BiPtSbO6 (space group P-31c, trigonal), at 600 K | r2SCAN | frequency below which heat is carried (50%) 57 cm-1 | frequency below which heat is carried (90%) 195 cm-1